Task: estimate the RPBE result for Mg diffusion along the coincidence interface of Cu(111) with bcc Ta(110) (commensurate 14:10 supercell, rotated 10.2°, with Ta strained 3.1%/-2.7%) (remark: the same calculation in r2SCAN missed its lab check; an idealized interface).
Answer: migration energy of the Mg–vacancy pair on Cu sites along [-101] 1.04 eV and migration energy of the Mg–vacancy pair on Cu sites along [1-21] 1.04 eV

Q: What does PBEsol give for Mg diffusion along the coincidence interface of Cu(111) with C-terminated 3C-SiC(-1-1-1) (matched at 13:9 surface cells, rotated by 13.9°, SiC strained by -1.4% and -1.4%) (remark: the same calculation in r2SCAN missed its lab check; an idealized interface)?
A: The migration energy of the Mg–vacancy pair on Cu sites along [-101] is 1.02 eV and the migration energy of the Mg–vacancy pair on Cu sites along [1-21] is 1.02 eV.